DFT results

Task: estimate the ωB97M-V//ωB97X-D3(BJ) result for the gas-phase dissociation GeMe3(SiCl3)⁺ → GeMe3⁺ + SiCl3 (remark: not checked against measurements).
Answer: energy of dissociation at 0 K 0.81 eV